First-principles data

We ran DFT-r2SCAN on Pd5Lu3 (Cmcm, orthorhombic) and found that its width of the hyperbolic region is 0.00 eV and its interband ε2 averaged over 800–2500 nm is 34.
When YBiSiO5 (Pbca) is calculated with DFT-r2SCAN, the average Bader volume of Y is 12.3 Å3, the average Bader volume of Bi is 19.5 Å3, the average Bader volume of Si is 2.8 Å3 and the average Bader volume of O is 14.4 Å3.
When Ba2Sr3Au4 (P21/c) is calculated with DFT-r2SCAN, the number of electrons in occupied 5p states per Ba atom is 6.0, the centre of gravity of the occupied Ba 5p states with respect to the Fermi energy is -14.43 eV, the number of electrons in occupied 5d states per Au atom is 9.9 and the centre of gravity of the occupied Au 5d states with respect to the Fermi energy is -4.71 eV.
We ran DFT-r2SCAN on MnRhGe (P63/mmc) and found that its L* value is 75, its CIELAB red-green coordinate a* is 1, its CIELAB b* is 4 and its metric chroma C*ab is 4.
When CuRh5Ni6 (Cmmm, orthorhombic) is calculated with DFT-r2SCAN, the Cu atomic magnetic moment μ(Cu) is 0.09 μB.
When CaCu2Ga5 (Immm) is calculated with DFT-r2SCAN, the number of electrons in occupied 3d states per Cu atom is 9.7, the centre of gravity of the occupied Cu 3d states with respect to the Fermi energy is -3.95 eV, the number of electrons in occupied 4s states per Ga atom is 1.2, the centre of gravity of the occupied Ga 4s states with respect to the Fermi energy is -6.50 eV, the number of electrons in occupied 4p states per Ga atom is 2.3 and the centre of gravity of the occupied Ga 4p states with respect to the Fermi energy is -3.89 eV.
When Co5Fe3 (Cmmm, orthorhombic) is calculated with DFT-r2SCAN, the number of electrons in occupied 3d states per Fe atom is 6.7, the centre of gravity of the occupied Fe 3d states with respect to the Fermi energy is -3.42 eV, the number of electrons in occupied 3d states per Co atom is 7.7 and the centre of gravity of the occupied Co 3d states with respect to the Fermi energy is -3.11 eV.
We ran DFT-r2SCAN on Ba2Pd3Ga (Cmcm) and found that its abs. cross section per particle volume (small sphere in water, 400–700 nm) is 20 μm²/μm³ and its abs. cross section per particle volume (small sphere in water, 700–1350 nm) is 6.4 μm²/μm³.
We ran DFT-r2SCAN on Ta2AuAl (Pmmm) and found that its unscreened free-electron (Drude) plasma energy is 4.27 eV, its minimum unscreened plasma energy over polarizations is 3.09 eV, its lowest plasmon energy is 16.29 eV, its localized surface plasmon resonance quality factor −ε1/ε2 at 633 nm is 0.01, its opaque-surface solar absorptance α_sol is 42 % and its T_vis of a 10 nm film is 24 %.
When Bi4RhNiBa2 (Amm2, orthorhombic) is calculated with r2SCAN+rVV10, the ΔEf is -0.62 eV/atom.
We ran r2SCAN+rVV10 on Pt2Ba4Cl (R-3m, rhombohedral) and found that its maximum ρλ over the transport axes is 143 ×10⁻¹⁶ Ω m².
When Ag2RuY5 (Pbam, orthorhombic) is calculated with DFT-r2SCAN, the number of electrons in occupied 4d states per Y atom is 2.0, the centre of gravity of the occupied Y 4d states with respect to the Fermi energy is -1.53 eV, the number of electrons in occupied 4d states per Ru atom is 7.5, the centre of gravity of the occupied Ru 4d states with respect to the Fermi energy is -1.96 eV, the number of electrons in occupied 4d states per Ag atom is 9.7 and the centre of gravity of the occupied Ag 4d states with respect to the Fermi energy is -5.24 eV.